Computed values

compound; case; theory; remark; average length of the bonds undergoing the stretching vibration [angstrom]
a-SiO2 terminated by OH at an areal density of 4.1 nm⁻²; band of the antisymmetric C-H stretch of CH3 bonded to C (2 modes per cell) at the reacting site after the step (O)2Hf(NEtMe)2* + H2O → (O)2Hf(NEtMe)(OH)* + HNEtMe (earlier: Hf(NEtMe)4 binds at O-H and loses NEtMe as HNEtMe, then the grafted group loses NEtMe as HNEtMe to another O-H), 1.5 nm² cell; rev-vdW-DF2; "one small patch, and a learned potential made the glass; the product may have lower forms"; 1.101